ordered Sr0.5Ca0.5F (R-3m) / HISS / elastic stiffness coefficient c44 25.03 GPa / Poisson's ratio (Voigt–Reuss–Hill average) 0.284